Q: What does SevenNet-l3i5 (machine-learned potential) give for TaCo₂B₂ (space group I4/mmm, no. 139) (-0.75% biaxial strain in the (110) plane) (remark: without LO-TO splitting)?
A: The highest-frequency Γ mode without LO–TO splitting is 823 cm^-1.

Q: What does PBEsol give for NaCrTiS₄ (space group Cm, no. 8) (remark: without LO-TO splitting)?
A: The highest-frequency Γ mode without LO–TO splitting is 399 cm^-1.

Task: estimate the HSE12s result for CaLaRu₂Sn₂ (space group P4mm, no. 99) (+4.5% biaxial strain in the (001) plane, other dimensions held) (remark: without LO-TO splitting).
Answer: highest-frequency Γ mode without LO–TO splitting 190 cm^-1

Task: estimate the PET-OMAD-S (machine-learned potential) result for NbW (space group P4/nmm) (remark: without LO-TO splitting).
Answer: highest-frequency Γ mode without LO–TO splitting 243 cm^-1

Q: What does r2SCAN give for Sr6Ag3AlSn2 (space group C2) (+2% uniaxial strain along [001]) (remark: without LO-TO splitting)?
A: The highest-frequency Γ mode without LO–TO splitting is 216 cm^-1.

Task: estimate the BEEF-vdW result for BaCF (space group C2/m, no. 12) (remark: without LO-TO splitting).
Answer: highest-frequency Γ mode without LO–TO splitting 1857 cm^-1

Q: What does r2SCAN give for BaSn₂O₃ (space group C2/c, no. 15) (remark: without LO-TO splitting)?
A: The highest-frequency Γ mode without LO–TO splitting is 636 cm^-1.

Task: estimate the PET-OMAD-S (machine-learned potential) result for AuAg (space group Pmmn, no. 59) (remark: without LO-TO splitting).
Answer: highest-frequency Γ mode without LO–TO splitting 162 cm^-1

Q: What does r2SCAN give for Cs₂K₃NaH₄F₂ (space group C2, no. 5) (+1.5% biaxial strain in the (001) plane) (remark: without LO-TO splitting)?
A: The highest-frequency Γ mode without LO–TO splitting is 885 cm^-1.

Task: estimate the PBEsol result for Cu3Co (space group Pmmm) (remark: without LO-TO splitting).
Answer: highest-frequency Γ mode without LO–TO splitting 274 cm^-1

Task: estimate the r2SCAN result for ZrNb₂W₃ (space group P4/mmm, no. 123) (on the lattice of MoNb2W3) (remark: without LO-TO splitting).
Answer: highest-frequency Γ mode without LO–TO splitting 264 cm^-1

Q: What does r2SCAN give for HfNiP (space group P6̄m2, no. 187) (+2.4% biaxial strain in the (0001) plane) (remark: without LO-TO splitting)?
A: The highest-frequency Γ mode without LO–TO splitting is 395 cm^-1.

Q: What does PBEsol give for Li₄ZrS₄ (space group I4̄2m, no. 121) (remark: without LO-TO splitting)?
A: The highest-frequency Γ mode without LO–TO splitting is 458 cm^-1.

Q: What does MACE-MPA-0 (machine-learned potential) give for Heusler NbCo₂Al (+1.6% biaxial strain in the (001) plane, other dimensions held) (remark: without LO-TO splitting)?
A: The highest-frequency Γ mode without LO–TO splitting is 311 cm^-1.

Task: estimate the PBEsol result for SnGeS₄ (space group Cmmm, no. 65) (remark: without LO-TO splitting).
Answer: highest-frequency Γ mode without LO–TO splitting 363 cm^-1

Q: What does PET-MAD-S 1.6 (machine-learned potential) give for Ti₂VMo₂ (space group R3̄m, no. 166) (remark: without LO-TO splitting)?
A: The highest-frequency Γ mode without LO–TO splitting is 240 cm^-1.